Calculated properties

Task: estimate the HSE06 result for LiMnZrS4 (Imma).
Answer: maximum spin magnetic moment on a single atom 4.072 Bohr magnetons

Q: What does HSE06 give for Ge substituting for In in In2Si2O7 (C2/m) (1 in 6)?
A: The substitutional energy is 2.6 eV.

Task: estimate the r²SCAN result for a neutral Zn-on-Pd antisite in Ti2PdCu2Zn2 (R-3m) (28-atom cell).
Answer: avg. 1NN radial relaxation around the defect (+ outward, − inward) -0.004 Å and maximum host-atom displacement 0.019 Å

Q: What does GGA-PBEsol give for the tetragonal In4GaAs4Sb(1 0 0) surface (I-4m2) (4.3 Å thick)?
A: The VBM depth below vacuum is 4.8 eV.

Q: What does LDA give for the orthorhombic ordered CdS0.5Te0.5(0 1 0) surface (Pmc21) (22.5 Å thick)?
A: The VBM depth below vacuum is 5.4 eV.

Q: What does GGA-PBEsol give for a neutral Sr interstitial in orthorhombic SrSnS3 (Cmcm) (30-atom supercell, referenced to the pure elements)?
A: The ΔE_f is -0.3 eV.

Task: estimate the PET-OMat-S (machine-learned potential) result for tetragonal W8Cr (I4/mmm).
Answer: stiffness matrix element C44 130.0 GPa, highest Γ-point phonon frequency of the simulation cell 253.2 cm^-1, Poisson's ratio (Voigt–Reuss–Hill average) 0.296, longitudinal wave speed c_L in a polycrystal 5.096 km/s, transverse elastic wave velocity in the polycrystal 2.741 km/s and Debye temperature (elastic) 363.7 K

Q: What does HSE06 give for a neutral O-site vacancy in rhombohedral FrBe2BO3F2 (R32) (36 atoms per supercell)?
A: The calculated largest spacing between adjacent energy levels near the Fermi level is 4.784 eV and the calculated energy separation between the highest filled and lowest empty states is 4.784 eV.